Simulation summary

At the r2SCAN+D4, for one domain at 0 K level, orthorhombic BiCu2SbS4 (space group Pmn2_1, #31) shows a magnitude of the longitudinal piezoelectric coefficient d33 along c of 1.6 pC/N.